First-principles data

non-crystalline In-Ga oxide of metal composition In:Ga = 3:1, O atom (bonded to 3 In and 1 Ga at 1.98 to 2.22 Å), defect-free, quenched sample 8 by r2SCAN (remark: such values missed their lab check; a learned potential made the glass) -> oxygen-17 quadrupolar coupling C_Q 2.85 MHz, electric-field-gradient (EFG) asymmetry η 0.47